| crystal | case | method | remark | net Ir loading per cycle at T = 300 °C [atoms/nm²] |
|---|---|---|---|---|
| thermal ALD of Ir on Ir(100) from Ir(CH2CHCH2)(CO)3, then O3, then H2 | doses: 10 Pa for 2 s then 100 Pa for 10 s then 100 Pa for 10 s, with 5 s purges | a mean-field microkinetic model on rev-vdW-DF2 (worse than guessing on published processes) | this model missed its lab check; the precursor already loosens a ligand as it lands; the model has no sink for the precursor's carbon, so any that stays limits growth; unlimited, CVD-like growth from an endless supply of gas, with solid C favoured | 6.7 |